InGaZnO4 in a low-density amorphous state at 5.53 g/cm³, In atom (bonded to 4 O; to 5 O without the defect; 2.57 Å from the defect) at an O vacancy (charge +2; the missing O was bonded to 3 In and 1 Ga; nearest metals In at 1.7 Å, Ga at 2.5 Å, In at 2.5 Å, In at 2.6 Å and Zn at 3.0 Å) by LAK on r2SCAN geometries (remark: such values missed their lab check, which had only other elements; a learned potential made the glass; includes a lasting rearrangement of the glass) -> quadrupole coupling C_Q of ¹¹⁵In 224 MHz